DFT results

A Zr substitutional on Mg in pyrite-type MgO₂ (1/8 substitution) was studied in vdW-DF-cx (remark: doubtful: it includes the strain energy of another functional's geometry), where its substitution energy E_sub equals -2.48 eV.